DFT results

1. LaYC$_2$As (space group P4/mmm, #123): r²SCAN enthalpy of formation -0.92 eV per atom
2. Zr$_{14}$O$_3$N$_{13}$ (space group Pm, #6): PBEsol enthalpy of formation -2.08 eV per atom
3. CsThCuPo$_3$ (space group Pnma, #62): r2SCAN+rVV10 density 7.89 g cm⁻³, energy relative to competing phases 85 meV/atom, crystal binding energy relative to isolated atoms 3.93 eV per atom
4. AcTe$_3$ (space group Cmcm, #63): vdW-DF-cx V/N 33.4 A^3/atom
5. MgRu$_3$Si$_4$ (space group P$\bar{1}$, #2): r2SCAN+rVV10 bulk modulus B 198 GPa
6. SrSi$_7$P$_{10}$ (space group P1, #1): r²SCAN V/N 20.3 A^3/atom
7. Ca4CdO5 (space group C2/m): HSEsol magnetic moment 0.00 μB/atom
8. BaMg3Ga2Ge2O10ClF (space group P21), carriers: electrons: HSE06 effective mass m* of electrons along the axis of smallest mass from the HSE06 hybrid functional 0.39 m0, effective mass m* of electrons along the axis of largest mass from the HSE06 hybrid functional 0.42 m0, assured HSE06 electron DOS effective mass 0.40 m0, HSE06 Fermi surface complexity factor for electrons 1, assured N$_v$*K* for electrons (HSE06) 1, minimum vertical separation between the two lowest conduction bands near the CBM (HSE06) 1.36 eV
9. La$_4$Rh$_2$Au (space group I$\bar{4}$2d, #122): r2SCAN+rVV10 calculated band gap 0.00 eV
10. Mg$_2$TlSn$_2$As$_5$ (space group C2, #5), (011)-oriented surface: r²SCAN surface energy σ 0.57 J/m²
11. Mn$_4$(OH)$_9$F$_7$·H$_2$O (space group P1, #1): r2SCAN+rVV10 largest local moment 2.40 μ_B, magnetic polarization J 0.00 T
12. Ba$_2$RhH$_6$ (space group I4/mmm, #139): r²SCAN calculated band gap 0.00 eV